DFT results

With PBE, we obtain for the (100) surface of Ni1 Pd1 Si2 (space group Pmn2_1, orthorhombic) (5.1 Å film) an E_surf of 1.40 J/m2.
Calculations on the (11-20) surface of ZnSiCS (space group R3m) (4.9 Å film) with PBE+D3(BJ) (remark: doubtful: it includes the strain energy of another functional's geometry) yield an E_surf of 1.44 J/m2.
Calculations on the (100) surface of Cd1 Si3 Sr1 (space group I4mm, tetragonal) (9.3 Å film) with r2SCAN+D4 (remark: doubtful: it includes the strain energy of another functional's geometry) yield an E_surf of 0.65 J/m2.
With r2SCAN, we obtain for the (11-20) surface of Cl1 H2 Sc1 (space group P6/mmm, hexagonal) (7.1 Å film) (remark: doubtful: it includes the strain energy of another functional's geometry) an E_surf of 0.50 J/m2.
With EAM (force field), we obtain for the (110) surface of gamma-TiAl (4.0 Å film) an E_surf of 1.27 J/m2.
Calculations on the (11-20) surface of Br1 Cl3 Mg2 (space group P-6m2, hexagonal) (10.8 Å film) with PET-OMAD-S (machine-learned potential) yield an E_surf of 0.07 J/m2.
Calculations on the (010) surface of As1 Ga4 Sb3 (space group Cm, monoclinic) (10.6 Å film) with SevenNet-0 (machine-learned potential) yield an E_surf of 0.39 J/m2.
With SevenNet-l3i5 (machine-learned potential), we obtain for the (010) surface of Ge1 Si3 W2 (space group Amm2, orthorhombic) (6.9 Å film) an E_surf of 1.63 J/m2.
Calculations on the (110) surface of Cd1 Mg2 O4 Zn1 (space group P4mm, tetragonal) (8.8 Å film) with PBEsol yield an E_surf of 0.64 J/m2.
With MACE-MPA-0 (machine-learned potential), we obtain for the (110) surface of Au1 Pd1 (space group Pm-3m, cubic) (6.8 Å film) an E_surf of 1.10 J/m2.
Calculations on the (001) surface of WNbSi4 (space group I41/amd) (16.0 Å film) with PET-MAD-S 1.6 (machine-learned potential) yield an E_surf of 2.06 J/m2.
With PBE, we obtain for the (110) surface of Al1 Ni1 Ru1 Ti1 (space group P4mm, tetragonal) (4.3 Å film) an E_surf of 1.87 J/m2.
With PBEsol, we obtain for the (100) surface of beta-Sn-type InSb (5.8 Å film) an E_surf of 0.27 J/m2.
Calculations on the (010) surface of Au1 Cu1 Sb1 (space group Pmm2, orthorhombic) (6.3 Å film) with PET-OMat-S (machine-learned potential) yield an E_surf of 0.63 J/m2.
Calculations on the (100) surface of Nb1 P2 (space group C2/m, monoclinic) (7.7 Å film) with PBEsol yield an E_surf of 2.41 J/m2.
With SevenNet-l3i5 (machine-learned potential), we obtain for the (11-20) surface of ilmenite-type MgGeO3 (5.0 Å film) an E_surf of 1.16 J/m2.
Calculations on the (010) surface of Fe1 Sb2 (space group Pnnm, orthorhombic) (12.9 Å film) with r2SCAN (remark: doubtful: it includes the strain energy of another functional's geometry) yield an E_surf of 1.11 J/m2.
With PET-OMAD-S (machine-learned potential), we obtain for the (010) surface of α-V2O5 (5.8 Å film) an E_surf of 0.68 J/m2.
With PBEsol, we obtain for the (111) surface of bcc Ta (6.6 Å film) an E_surf of 3.05 J/m2. Experiment gives Ta (bcc, Im-3m) a mean surface energy of 2.9 J/m² (value for 0 K).
Calculations on the (110) surface of Be1 Fe1 Ni1 Si1 (space group F-43m, cubic) (5.7 Å film) with PBE (remark: doubtful: it includes the strain energy of another functional's geometry) yield an E_surf of 2.39 J/m2.
Calculations on the (11-20) surface of As2 Au1 Co1 (space group P-3m1, trigonal) (5.8 Å film) with r2SCAN (remark: doubtful: it includes the strain energy of another functional's geometry) yield an E_surf of 0.88 J/m2.
With PET-OMat-S (machine-learned potential), we obtain for the (001) surface of Al12 Ta1 (space group Im-3, cubic) (7.7 Å film) an E_surf of 1.09 J/m2.
Calculations on the (001) surface of Cd1 Sb1 (space group Pbca, orthorhombic) (4.3 Å film) with r2SCAN (remark: doubtful: it includes the strain energy of another functional's geometry) yield an E_surf of 0.37 J/m2.
With PBE, we obtain for the (11-20) surface of Hf1 N3 Ti1 V1 (space group P3m1, trigonal) (9.2 Å film) (remark: doubtful) an E_surf of 2.23 J/m2.
With r2SCAN, we obtain for the (110) surface of half-Heusler LiMgAs (11.0 Å film) an E_surf of 0.76 J/m2.
Calculations on the (11-20) surface of Al1 H1 Sn1 Sr1 (space group P3m1, trigonal) (8.9 Å film) with PET-OMat-S (machine-learned potential) yield an E_surf of 0.69 J/m2.
Calculations on the (11-20) surface of Y2C electride (space group R-3m, rhombohedral) (3.6 Å film) with r2SCAN (remark: doubtful: it includes the strain energy of another functional's geometry) yield an E_surf of 1.19 J/m2.
With LDA, we obtain for the (11-20) surface of Cu2 I1 N2 Sc1 (space group P-6m2, hexagonal) (4.8 Å film) (remark: doubtful: it includes the strain energy of another functional's geometry) an E_surf of 0.89 J/m2.
With AM05, we obtain for the (110) surface of Pd (space group Fm-3m) (12.5 Å film) (remark: doubtful: it includes the strain energy of another functional's geometry) an E_surf of 1.94 J/m2. When Pd (fcc, Fm-3m) is measured, the mean surface energy is 2.1 J/m².
With r2SCAN, we obtain for the (010) surface of Co1 Ge3 Hf3 Pd2 (space group Amm2, orthorhombic) (5.9 Å film) an E_surf of 2.15 J/m2.
Calculations on the (11-20) surface of delafossite PdCoO2 (4.2 Å film) with LDA yield an E_surf of 2.05 J/m2.
With PET-OMAD-S (machine-learned potential), we obtain for the (010) surface of NbWMo (space group Fmm2) (4.5 Å film) an E_surf of 2.78 J/m2.